1. TlPF6 (space group R-3): r2SCAN+rVV10 ρ_calc 5.29 g/cm³, E_compound − E_competing phases -145 meV/atom, cohesive energy per atom 4.14 eV atom⁻¹; vs lab value: TlPF6 (phase not stated): density 4.6 g/cm³ (298 K)
2. VF2 (space group Pnma): r²SCAN ρ_calc 3.89 g/cm³, E_compound − E_competing phases 55 meV/atom, cohesive energy per atom 5.13 eV atom⁻¹; vs lab value: VF2 (tetragonal, P42/mnm): density 3960 kg/m³
3. Pt10Au3Zn9 (space group C2/m): r²SCAN ρ_calc 16.03 g/cm³, E_compound − E_competing phases 39 meV/atom, cohesive energy per atom 4.13 eV atom⁻¹, N(EF) 0.26 per eV per atom
4. Li3FeN2 (space group Ibam): r²SCAN ρ_calc 3.16 g/cm³, E_compound − E_competing phases -75 meV/atom, cohesive energy per atom 3.73 eV atom⁻¹
5. ReTcO6 (space group Fm-3m): r²SCAN ρ_calc 6.03 g/cm³, E_compound − E_competing phases 4 meV/atom, cohesive energy per atom 5.47 eV atom⁻¹, N(EF) 0.24 per eV per atom
6. CuV2O6 (space group Pbcn): r2SCAN+U+rVV10 ρ_calc 4.88 g/cm³, E_compound − E_competing phases 11 meV/atom
7. Mg4MnO4N (space group I4/mmm): r2SCAN+rVV10 ρ_calc 4.14 g/cm³, E_compound − E_competing phases 51 meV/atom, cohesive energy per atom 5.20 eV atom⁻¹, N(EF) 0.11 per eV per atom
8. NaTl (space group P4/mmm): r²SCAN ρ_calc 6.95 g/cm³, E_compound − E_competing phases 40 meV/atom, cohesive energy per atom 1.71 eV atom⁻¹, N(EF) 0.50 per eV per atom